Calculated properties

| formula | symmetry | functional | remark | ΔE relative to P63mc (form 1) [meV atom⁻¹] |
|---|---|---|---|---|
| cubic ZnS | - | revPBE | doubtful: it includes the strain energy of another functional's geometry | -0.48 |
| rock-salt SiC | Fm-3m | GFN1-xTB (tight binding) | - | 831.5 |